{"formula": "Co-Cu compound CoCu5", "sg": "P4/mmm, tetragonal", "case": "+2.25% uniaxial strain along [001], other dimensions held", "xc": "optB88-vdW", "magnetic moment [μB/atom]": 0.27}
{"formula": "CN2Ni", "sg": "P-6m2, hexagonal", "case": "at 16 GPa", "xc": "GGA-PBEsol", "magnetic moment [μB/atom]": 0.00}
{"formula": "Rb2MnI4 (rubidium manganese iodide)", "sg": "I4/mmm, tetragonal", "case": "-2.25% biaxial strain in the (001) plane", "xc": "r²SCAN", "magnetic moment [μB/atom]": 0.00}
{"formula": "Fe-Ni compound FeNi3", "sg": "I4/mmm, tetragonal", "case": "on the lattice of FePd3", "xc": "HSE", "magnetic moment [μB/atom]": 1.47, "experimental value": "unstrained Fe0.25Ni0.75 (Pm-3m): saturation moment per atom = 1.22 μB (single crystal, 300 K, atomically ordered, volume magnetization)"}
{"formula": "Mo-Pt-Ni compound MoPt2Ni", "sg": "P4/mmm, tetragonal", "xc": "HSE", "magnetic moment [μB/atom]": 0.53}
{"formula": "Sc-Nb-Mn compound ScNb2Mn3", "sg": "P4/mmm, tetragonal", "case": "at 8 GPa", "xc": "r²SCAN", "remark": "doubtful: the cells may be in different spin or electronic states, so their differences needn't come from the stated change", "magnetic moment [μB/atom]": 0.23}
{"formula": "Rh-Pd compound RhPd3", "sg": "I4/mmm, tetragonal", "xc": "DFT-LDA", "magnetic moment [μB/atom]": 0.00}
{"formula": "rhombohedral BiFeO3", "case": "-1.5% uniaxial strain along [0001]", "xc": "mBJ", "magnetic moment [μB/atom]": 0.00, "experimental value": "BiFeO3 (perovskite): saturation moment per atom = 0.01 μB (in a saturating field, 5 K, weak ferromagnetism of canted antiferromagnet, epitaxial film, SQUID magnetometry)"}
{"formula": "SmNi2P2 (samarium nickel phosphide)", "sg": "Fmmm, orthorhombic", "case": "+3% biaxial strain in the (001) plane, other dimensions held", "xc": "GGA-PBEsol", "magnetic moment [μB/atom]": 0.00}
{"formula": "MnTe (manganese telluride)", "sg": "Cmc21, orthorhombic", "xc": "DD-RSH-CAM", "magnetic moment [μB/atom]": 0.00}
{"formula": "2H-Te2V", "xc": "rVV10", "magnetic moment [μB/atom]": 0.31}
{"formula": "PbMnF6", "sg": "R-3", "case": "on the lattice of PbReF6", "xc": "HSE", "remark": "doubtful", "magnetic moment [μB/atom]": 0.38}